Simulation summary

Cd3Zn3S2Se4 in P3m1, no. 156, neutral Se_{S} (next to 4 Cd), 48-atom cell; DFT-HSE06; average outward displacement of the defect's nearest neighbors: 0.079 angstrom; largest host-atom relaxation distance: 0.133 angstrom
Ta2NbCN2 in P3m1, no. 156; DFT-PBEsol; min. optical phonon freq. at Γ (imag. as negative): 119.0 cm⁻¹